Q: What does r2SCAN give for Ni3Pd5Ag (space group I4mm)?
A: The cell volume per atom is 13.8 Å³ per atom.

Task: estimate the r2SCAN result for GaMg$_{2}$LaO$_{5}$ (space group No. 14).
Answer: formation energy from the elements -2.83 eV/atom

Task: estimate the HSE06 result for HgBH$_{3}$Te (space group No. 62).
Answer: calculated E$_{g}$^dir 3.27 eV

Task: estimate the r²SCAN+rVV10 result for PtCo$_{2}$S$_{3}$ (space group No. 115).
Answer: formation energy from the elements -0.49 eV/atom